| Compound | Space group | Case | Method | Remark | mh* (harmonic average over directions) [m_0] |
|---|---|---|---|---|---|
| ordered Cd0.2Zn0.8S0.6Te0.4 | Imm2 | - | SCAN | - | 0.526 |
| calcium tetraborate (CaB4O7) | Cmcm | +3.6% biaxial strain in the (001) plane | mBJ | - | 3.158 |
| Zn3STe2 | C222 | - | mTASK | - | 0.337 |
| C10H24Cu2N4O8 | P-1 | - | rVV10 | not the ground state; doubtful | 3.467 |